Formula  Space group  Case  Method  Calculated smallest direct gap [eV]
(110)-oriented INbSe surface  No. 216  9.4 Å thin film  HSE  0.410
(001)-oriented Al₂KNbO₆ surface  No. 15  8.5 Å thin film  HSE  4.305